Simulation summary

compound & system & theory & remark & result \\
\hline
amorphous SiO2 with 4.1 OH per nm² & etch step (*O)2SiF2 + HF(g) → (*O)SiF3 + *OH (HF breaking the Si-O back bond, with a neighbouring group of the surface as the proton's relay; once the site has reacted with 1 HF), at a site where one Si atom starts bonded to F at 1.57, F at 1.58, O at 1.59, O at 1.61 Å, 1.45 nm² cell & HSE06-D3(BJ)//r²SCAN+rVV10 & not checked against measurements; one patch of a glass that a learned potential made; one site of one small amorphous model; the surface is metastable, as it has a lower form & adsorption energy before reaction (negative if bound) -0.61 eV; reaction energy relative to the separated reactants -0.34 eV; reaction energy from the separated reactants to the product, at the best site found -0.58 eV \\
clean Si(001) 2×1 & reaction Si2H6(g) → Si2H5* + H* (dissociative adsorption) at neighbouring atoms of two dimers in one row (bare Si and bare Si), surface supercell of 2.36 nm² & RPBE//r²SCAN+rVV10 & not checked against measurements & adsorption energy before reaction (negative if bound) 0.13 eV; reaction energy from separated reactants to product -1.39 eV \\
H-covered Si(001)-2×1, with one C atom just under the site & reaction Ge2H6(g) + H* → GeH3* + GeH4(g) (exchange with a surface group; the molecule's Ge atom gives one of its own H atoms to the leaving group, and takes the surface's) at a surface Si atom, 2.36 nm² cell & ωB97M-V//r²SCAN+rVV10 with a CCSD(T) cluster correction & not checked against measurements & adsorption energy before reaction (negative if bound) -0.47 eV; energy change on going from the separated reactants to the separated products -0.15 eV; ΔE_rxn from the separated reactants to the adsorbed products, prior to desorption -0.36 eV; desorption energy of the gaseous product 0.21 eV \\
fluorinated β-Ga2O3 (010) surface with an F coverage of 11.6 nm⁻² & ligand transfer F* + BCl3 → Cl* + BFCl2, which hands Cl to a top Ga atom (originally bonded to 3 F and 2 O; already with 1 Cl in place of as many F), cell area 1.37 nm² & RPBE//r²SCAN+rVV10 & not checked against measurements; the surface is metastable, as it has a lower form & adsorption energy before reaction (negative if bound) 0.05 eV \\